First-principles data

* M-phase (P21/c) Hf₀.₅Zr₀.₅O₂ (001) film with 2 layers of metal ions and vacuum on both sides, alternating Hf and Zr planes, bare surfaces: one-shot HSE06 on r²SCAN+rVV10 orbitals and geometries (remark: not checked against measurements; it may have no barrier to the lower form; only metastable) surface energy (mean of both faces) 1.77 J/m2, ΔE vs. bulk monoclinic (P21/c) 1471.0 meV per cation
* gaseous MoS3, name: molybdenum trisulfide: r²SCAN-D4//ωB97X-D3(BJ) (remark: not checked against measurements) first vertical ionization energy 8.76 eV, E(neutral) − E(anion) with both at the neutral equilibrium geometry 3.12 eV, adiabatic electron affinity (AEA) 3.50 eV, anion VDE 3.98 eV
* CoSi₂ (Fm3̄m), randomly located silicon vacancy defects (V_Si), Si-site fraction 4%, overall site fraction 2.9/100: r²SCAN on PBEsol geometries N(EF) 0.34 states/(eV atom)
* a-InGaZnO (In:Ga:Zn = 5:1:3), O atom (bonded to 2 In and 1 Ga at 1.83 to 2.38 Å), quenched structure 2, no defects: DFT (r2SCAN) (remark: such values missed their lab check; a learned potential made the glass) ¹⁷O quadrupole coupling C_Q (eQV_zz/h) 4.52 MHz, EFG asymmetry parameter η 0.52